DFT results

Crystal & Space group & System & Theory & DOS within ~0.4 eV of E$_F$ [states/eV per atom] \\
\hline
ScRu2RhGa4 & R-3m & Si substituting for Ga (next to 6 Ga, 3 Rh, 4 Ru and 1 Sc), 1 in 16 & PBEsol & 0.335 \\